1. Ag$_{2}$HgGeSSe$_{3}$ in Cm: r²SCAN lattice constant a 8.244 Å, b-axis lattice constant 8.299 Å, unit cell dimension c 7.237 Å, mass density 6.152 g/cm3, average nearest-neighbor distance 2.410 Å, interaxial angle β in the conventional cell 124.3 degrees